Computed values

formula	symmetry	case	method	remark	result
polar orthorhombic (Pca21) ZrO2 with Gd on 12.5% of the cation sites and compensating vacancies on 3.12% of the O sites	-	stress-free, one quasi-random Zr28Gd4O62 cell	r2SCAN meta-GGA	not checked against measurements; a more distorted form of the stress-free polar phase is lower	bulk modulus (Voigt–Reuss–Hill average) 199 GPa; Hill shear modulus, GH 87 GPa
N on O's site in amorphous In-Ga-Zn oxide (In:Ga:Zn = 4:1:1)	-	Fermi level at the conduction band minimum, against ½N2 and ½O2	DD-PBE0	a learned potential made the glass; not checked against measurements, and a related check on crystals missed; a single hole may be bound too weakly	std. dev. of formation energy over sites, q = 0 0.21 eV
amorphous ternary oxide containing indium and gallium in a mole ratio of 1 to 5	-	O atom (bonded to 3 Ga; 3.75 Å from the defect) at interstitial H (charge -1; as H on metal; nearest metals Ga at 1.5 Å, Ga at 2.5 Å, In at 2.5 Å, Ga at 3.0 Å and Ga at 3.2 Å)	HSE06 on r²SCAN geometries	such values missed their lab check; a learned potential made the glass; usually not the lowest form at this charge; includes a lasting rearrangement of the glass; the sign means little, as η is near 1	¹⁷O quadrupolar coupling constant C_Q -3.94 MHz
bare W(110)	-	reaction C3H9Si* + H2O → C3H10Si + OH* at a full inhibitor layer of chlorotrimethylsilane (bound by SiMe3Cl → SiC3H9* + Cl*; 2.0 per nm²), 1.48 nm² cell, gas at 10 Pa	transition-state theory on optB88-vdW//r²SCAN+rVV10	r2SCAN+rVV10 missed its lab check on layers' densities and losses; includes a rearrangement of the surface; the adsorbed product is no minimum; the products lie above the transition state	log10(r_net / s⁻¹) per site at 150 °C, competing reactions neglected -3.1; log10(r_net / s⁻¹) per site at 250 °C, competing reactions neglected 1.1; log10(r_net / s⁻¹) per site at 350 °C, competing reactions neglected 2.7; log10(r_net / s⁻¹) per site at 450 °C, competing reactions neglected 2.6
gas-phase dissociative ionization e⁻ + MoO2(NEtMe) → MoO(NEtMe)⁺ + O + 2 e⁻	-	-	PBE0-D3(BJ)//ωB97X-D3(BJ)	not checked against measurements	thermochemical onset at 0 K 13.52 eV
formation of NH₂NH* and H* from N₂H₄* on the Ru(0001) slab with EtCp preadsorbed at a surface density of 1.9 nm⁻²	-	simulation cell of 1.59 nm² in the surface plane	rev-vdW-DF2	this method missed its lab check on clean surfaces' barriers; any barrier to entering the layer is left out	energy of the activated complex relative to the reactant in the gas phase -0.31 eV
Si(100)-(2×1) with two Cl atoms per dimer, one at each end	-	Sn atom (in C4H12N2Sn; bonded to 2 N, and to 2 Cl of the surface) of reacted Sn(NMe2)4 (split into C4H12Cl2N2Sn (with Cl2 from the slab, with no bond to the surface) and 2 × C2H6N (on Si)), coverage 0.85 × 10¹⁴ cm⁻²	r²SCAN ΔSCF on r²SCAN+rVV10 geometries	not checked against measurements; other products may be lower; less sure, as electrons probably drifted into a level that the hole pulls down	core-level Sn 3d5/2 binding-energy shift (relative to Sn bonded to 4 N in gaseous Sn(NMe2)4) 0.72 eV; final-state (screening) part of the Sn 3d5/2 shift (relative to Sn bonded to 4 N in gaseous Sn(NMe2)4) -1.38 eV
ScRh3	Pm-3m	(110) top surface, current in that plane and perpendicular to [001], single crystal with fully diffuse surfaces	r²SCAN + a Boltzmann size-effect model	not checked against measurements; its bulk resistivity comes from a calculation that missed its lab check	resistivity of a 5 nm wide square wire at 295 K 29.1 uOhm cm; resistivity of a 10 nm wide square wire at 295 K 21.6 uOhm cm; resistivity of a 20 nm wide square wire at 295 K 17.8 uOhm cm
trigonal yttrium oxide fluoride	-	gallium atom occupying an yttrium lattice site (Ga_Y), best-case growth conditions for incorporation, μ_Ga = 0 eV and μ_Y = -4.58 eV with the elemental standard states as zero	r²SCAN with HSE06 band edges	not checked against measurements	formation energy in the 0 charge state with the Fermi level at the valence band maximum 1.29 eV; formation energy in the -1 charge state with the Fermi level at the valence band maximum 6.49 eV; formation energy in the -2 charge state with the Fermi level at the valence band maximum 11.25 eV; ΔHf (EF = E_VBM + Eg/2) 1.29 eV
180° ferroelectric domain wall on (110) in tetragonal KNbO₃	-	-3% epitaxial strain, polar axis along the film normal	r2SCAN meta-GGA	the same calculation in r2SCAN+rVV10 missed its lab check	wall thickness 2ξ for a tanh profile 2.8 Å
single In atom on defective monolayer h-BN (free-standing, single B vacancy)	-	adsorption site, 71-atom periodic sheet	r²SCAN+rVV10	-	highest occupied eigenvalue aligned to the electrostatic vacuum potential on the atom's side -5.54 eV; lowest unoccupied level relative to vacuum on the atom side -3.50 eV
bare Cu(111)	-	C atom (in C5H5; bonded to H and 2 C) of the adsorbed product of the step RuCp2 → Ru(C5H5)* + C5H5*, coverage 1.14 per nm²	PBEsol ΔSCF on r²SCAN+rVV10 geometries	its lab check passed, but had no case like this; the product may have lower forms	C 1s binding energy (referenced to the Fermi level, calibrated to one measured line) 284.29 eV
hydroxylated monoclinic HfO2(-111), with 2.3 terminal OH and 2.3 bridging OH per nm²	-	surface O atom (bonded to Hf, and to Hf of the adsorbate; 0.3 Å above the adsorbate-free surface's top heavy atom; one of 2 alike) beside the adsorbed product of the step O-H* + (O)2Hf(NMe2)2* → (O)3Hf(NMe2)* + HNMe2 (earlier: Hf(NMe2)4 binds at O-H and loses NMe2 as HNMe2, then the grafted group loses NMe2 as HNMe2 to another O-H), coverage 0.76 per nm²	r²SCAN on r²SCAN+rVV10 geometries	the product may have lower forms	ground-state partial charge on O from Bader analysis -1.22 e; Bader atomic charge q(O) in the core-hole final state, hole charge counted -0.72 e; highest minus lowest initial-state O 1s core-level shift (CLS) among like atoms 0.22 eV
interstitial H near the interface of Si3N4 on the polar faces of GaN	-	0.9 Å into the amorphous Si3N4 from interface 2, the N face, (000-1), of GaN against Si3N4, bonded to 1 N at charge +1, bonded to 1 Si at charge -1	HSE06 hybrid DFT	one site in one model; shallow levels aren't counted	energetically favoured charge state with EF at the top of the GaN valence band 1 e; most stable defect charge when the Fermi energy is at the bottom of the GaN conduction band -1 e
adsorbed CHC on the Ru/Si-terminated (110) surface of CsCl-type RuSi	-	-	optB88-vdW//rev-vdW-DF2	the same calculation in rev-vdW-DF2 missed its lab check	formation energy (reference species: CH₄(g), H₂(g)) 3.30 eV
TiI₄/C54-TiSi₂(111) (Si termination, Cl precoverage 10.3 nm⁻²)	-	simulation cell of 1.36 nm² in the surface plane	r²SCAN+rVV10//rev-vdW-DF2	the same calculation in rev-vdW-DF2 missed its lab check on clean surfaces; the surface itself rearranges; the layer rearranges into a lower form than its reference; it may split as it lands; an adsorbed state may be short-lived; the layer has a lower arrangement that the search missed; may include a further rebuilding of the surface; it binds differently on the clean surface	shift in adsorption energy vs. the clean surface (positive if weaker) 0.83 eV
the Σ9 (221)[1-10] symmetric tilt grain boundary in L12 Al3Sc	-	-	RPBE	not checked against measurements	interfacial energy of the grain boundary 0.778 J/m^2
amorphous ternary oxide containing gallium and zinc in a mole ratio of 5 to 1	-	H that isn't a hydroxyl's at interstitial H (charge 0; with a neutral H atom or a hole on O)	HSE06 on r²SCAN geometries	a learned potential made the glass; such forms are almost never the stable ones	mean ¹H Fermi contact hyperfine coupling across 5 sites 1157 MHz; lowest of 5 site values of the isotropic ¹H hyperfine parameter 1108 MHz; maximum ¹H Fermi contact term among 5 sites 1204 MHz; spread (1 s.d.) of the isotropic hyperfine constant a_iso of ¹H among 5 sites 44 MHz
fragmentation of surface-bound Al(N(CH₃)₂)F into AlF and N(CH₃)₂ adsorbates on the aluminum-terminated (100) facet of RuAl	-	-	RPBE//rev-vdW-DF2	this method puts whole depositions too far uphill	reaction energy with each species adsorbed separately 0.60 eV
hydroxylated monoclinic ZrO2(001), with 7.5 bridging OH per nm²	-	etch step *Zr + *OH + HBr(g) → *Zr-Br + H2O(g) (HBr turning OH into H2O), periodic slab with a lateral area of 1.07 nm²	HSE06-D3(BJ)//r²SCAN+rVV10	not checked against measurements	ΔE_ads prior to reaction (< 0 when bound) -0.45 eV; overall reaction energy (isolated reactants to isolated products) 0.00 eV; reaction energy ΔE at the most favourable site found (isolated reactants to isolated products) -0.16 eV; reaction energy ΔEr (free reactants to adsorbed products, desorption excluded) -1.18 eV; desorption energy E_des of the volatile product 1.18 eV
MgO	Fm-3m	Y on Mg's site, in its lowest form at each charge	HSE06 hybrid DFT	not checked against measurements	variation in defect formation energy with Fermi level at the top of the valence band, charge state +1, isotropic volume change of -1.5% 199 meV; variation in defect formation energy with Fermi level at the top of the valence band, charge state +1, isotropic volume change of +1.5% -191 meV; formation enthalpy change of the defect in charge state +1 with -2% equibiaxial strain in the (001) plane, Fermi energy at the valence-band edge 447 meV; formation enthalpy change of the defect in charge state +1 with +2% equibiaxial strain in the (001) plane, Fermi energy at the valence-band edge -287 meV; change in defect formation energy at -1% strain under uniaxial stress along [110], charge state +1, Fermi level at the VBM 119 meV; change in defect formation energy at +1% strain under uniaxial stress along [110], charge state +1, Fermi level at the VBM -37 meV
rutile titanium(IV) oxide	-	carbon atom occupying an oxygen lattice site (C_O), best-case growth conditions for incorporation, μ_C = 0 eV and μ_O = -3.71 eV with the elemental standard states as zero	r²SCAN with HSE06 band edges	not checked against measurements	formation energy in the +4 charge state with the Fermi level at the valence band maximum -6.89 eV; formation energy in the 0 charge state with the Fermi level at the valence band maximum 3.90 eV; formation energy in the -1 charge state with the Fermi level at the valence band maximum 6.07 eV; formation energy in the -2 charge state with the Fermi level at the valence band maximum 8.24 eV
gas-phase ion-pair formation e⁻ + Se(NEtMe)(OH) → Se(OH)⁻ + NEtMe⁺ (rearranged) + e⁻	-	-	PBE0-D3(BJ)//ωB97X-D3(BJ)	not checked against measurements	thermochemical onset at 0 K 5.77 eV
SiCl₂I₂ on Si-terminated NbSi₂(101̄2)	-	-	rev-vdW-DF2	this method missed its lab check on binding energies	free energy of adsorption with harmonic vibrational contributions at 200 °C and 10 Pa 0.65 eV; free energy of adsorption with harmonic vibrational contributions at 300 °C and 10 Pa 0.91 eV; free energy of adsorption with harmonic vibrational contributions at 400 °C and 10 Pa 1.17 eV